Computed values

At the r2SCAN+rVV10 level, the 6-cation-layer CeO2(100) slab (fluorite, Fm-3m) in vacuum (NH-for-O exchange at a coverage of 1 per 29 Å² on each surface) (remark: not checked against measurements) shows a mean metal–ligand bond length of surface NH species attached to 2 metal centres of 2.30 Å, a mean QTAIM charge of surface NH with 2 nearest-neighbour cations of -1.01 e, an average metal–oxygen bond distance for surface O bonded to 2 cations of 2.16 Å, an average Bader charge of 2-fold coordinated surface O of -1.14 e, an average metal–oxygen bond distance for surface O bonded to 4 cations of 2.36 Å and an average Bader charge of 4-fold coordinated surface O of -1.23 e.